Calculated properties

tetragonal Ru2Mg2Ge (P4/mbm) by r2SCAN (remark: metallic, and in good metals electrons carry most of the heat) → ratio of bulk to shear moduli (K/G) 2.49, longitudinal acoustic velocity 5.44 km s⁻¹, transverse acoustic velocity 2.78 km s⁻¹, Debye-averaged speed of sound 3.12 km s⁻¹, Θ_D 363 K, amorphous limit of the lattice thermal conductivity 0.94 W/(m·K)
orthorhombic FeTiSi2 (Pbam) by r2SCAN (remark: metallic, and in good metals electrons carry most of the heat) → ratio of bulk to shear moduli (K/G) 1.41, longitudinal acoustic velocity 7.90 km s⁻¹, transverse acoustic velocity 4.77 km s⁻¹, Debye-averaged speed of sound 5.27 km s⁻¹, Θ_D 671 K, amorphous limit of the lattice thermal conductivity 1.8 W/(m·K)
Hf2NiSi (P21/m) by r2SCAN (remark: metallic, and in good metals electrons carry most of the heat) → ratio of bulk to shear moduli (K/G) 2.00, longitudinal acoustic velocity 4.91 km s⁻¹, transverse acoustic velocity 2.69 km s⁻¹, Debye-averaged speed of sound 3.00 km s⁻¹, Θ_D 348 K, amorphous limit of the lattice thermal conductivity 0.87 W/(m·K)
orthorhombic W2VB4 (Immm) by r2SCAN (remark: metallic, and in good metals electrons carry most of the heat) → ratio of bulk to shear moduli (K/G) 1.49, longitudinal acoustic velocity 7.25 km s⁻¹, transverse acoustic velocity 4.32 km s⁻¹, Debye-averaged speed of sound 4.78 km s⁻¹, Θ_D 677 K, amorphous limit of the lattice thermal conductivity 2.0 W/(m·K)
cubic Ga6IrRuBa2 (Fm-3m) by r2SCAN (remark: metallic, and in good metals electrons carry most of the heat) → ratio of bulk to shear moduli (K/G) 1.76, longitudinal acoustic velocity 4.51 km s⁻¹, transverse acoustic velocity 2.57 km s⁻¹, Debye-averaged speed of sound 2.85 km s⁻¹, Θ_D 300 K, amorphous limit of the lattice thermal conductivity 0.67 W/(m·K)
tetragonal Zn7PdLa2 (P-4m2) by r2SCAN (remark: metallic, and in good metals electrons carry most of the heat) → ratio of bulk to shear moduli (K/G) 4.10, longitudinal acoustic velocity 3.82 km s⁻¹, transverse acoustic velocity 1.64 km s⁻¹, Debye-averaged speed of sound 1.85 km s⁻¹, Θ_D 205 K, amorphous limit of the lattice thermal conductivity 0.55 W/(m·K)
La2Pd3Zn4Ga (P-4m2) by r2SCAN (remark: metallic, and in good metals electrons carry most of the heat) → ratio of bulk to shear moduli (K/G) 6.36, longitudinal acoustic velocity 3.75 km s⁻¹, transverse acoustic velocity 1.35 km s⁻¹, Debye-averaged speed of sound 1.54 km s⁻¹, Θ_D 170 K, amorphous limit of the lattice thermal conductivity 0.50 W/(m·K)
ZnGaAlF6 (P312) by r2SCAN → ratio of bulk to shear moduli (K/G) 3.11, longitudinal acoustic velocity 4.26 km s⁻¹, transverse acoustic velocity 2.02 km s⁻¹, Debye-averaged speed of sound 2.27 km s⁻¹, Θ_D 279 K, amorphous limit of the lattice thermal conductivity 0.78 W/(m·K)
tetragonal ZnPdScY (P4mm) by r2SCAN (remark: metallic, and in good metals electrons carry most of the heat) → ratio of bulk to shear moduli (K/G) 2.39, longitudinal acoustic velocity 4.63 km s⁻¹, transverse acoustic velocity 2.40 km s⁻¹, Debye-averaged speed of sound 2.69 km s⁻¹, Θ_D 294 K, amorphous limit of the lattice thermal conductivity 0.71 W/(m·K)
tetragonal AuCsO (I4/mmm) by r2SCAN+rVV10 → ratio of bulk to shear moduli (K/G) 2.64, longitudinal acoustic velocity 2.47 km s⁻¹, transverse acoustic velocity 1.24 km s⁻¹, Debye-averaged speed of sound 1.39 km s⁻¹, Θ_D 139 K, amorphous limit of the lattice thermal conductivity 0.31 W/(m·K)
orthorhombic TaSrO2N (Pmc2_1) by r2SCAN → ratio of bulk to shear moduli (K/G) 1.71, longitudinal acoustic velocity 6.11 km s⁻¹, transverse acoustic velocity 3.50 km s⁻¹, Debye-averaged speed of sound 3.89 km s⁻¹, Θ_D 489 K, amorphous limit of the lattice thermal conductivity 1.3 W/(m·K)
rhombohedral Ga11Cs8Cl (R-3c) by r2SCAN → ratio of bulk to shear moduli (K/G) 1.52, longitudinal acoustic velocity 2.47 km s⁻¹, transverse acoustic velocity 1.46 km s⁻¹, Debye-averaged speed of sound 1.62 km s⁻¹, Θ_D 145 K, amorphous limit of the lattice thermal conductivity 0.27 W/(m·K)
orthorhombic Pd2DySi (Pnma) by r2SCAN (remark: metallic, and in good metals electrons carry most of the heat) → ratio of bulk to shear moduli (K/G) 2.64, longitudinal acoustic velocity 4.65 km s⁻¹, transverse acoustic velocity 2.34 km s⁻¹, Debye-averaged speed of sound 2.62 km s⁻¹, Θ_D 301 K, amorphous limit of the lattice thermal conductivity 0.77 W/(m·K)
tetragonal Co2CsSe2 (I4/mmm) by r2SCAN → ratio of bulk to shear moduli (K/G) 1.49, longitudinal acoustic velocity 3.59 km s⁻¹, transverse acoustic velocity 2.14 km s⁻¹, Debye-averaged speed of sound 2.37 km s⁻¹, Θ_D 246 K, amorphous limit of the lattice thermal conductivity 0.54 W/(m·K)
Mg2Au (Pnma) by r2SCAN (remark: metallic, and in good metals electrons carry most of the heat) → ratio of bulk to shear moduli (K/G) 2.75, longitudinal acoustic velocity 3.60 km s⁻¹, transverse acoustic velocity 1.78 km s⁻¹, Debye-averaged speed of sound 2.00 km s⁻¹, Θ_D 223 K, amorphous limit of the lattice thermal conductivity 0.56 W/(m·K)
Cr2Rh3Ir4 (C2/m) by r2SCAN (remark: metallic, and in good metals electrons carry most of the heat) → ratio of bulk to shear moduli (K/G) 1.60, longitudinal acoustic velocity 5.69 km s⁻¹, transverse acoustic velocity 3.32 km s⁻¹, Debye-averaged speed of sound 3.68 km s⁻¹, Θ_D 458 K, amorphous limit of the lattice thermal conductivity 1.2 W/(m·K)